DFT results

| Compound | Space group | Method | Remark | Highest optical phonon frequency at Γ [cm⁻¹] |
|---|---|---|---|---|
| Hg₅Mg₂STe₆ | #160 | DFT-r2SCAN | without LO-TO splitting | 356 |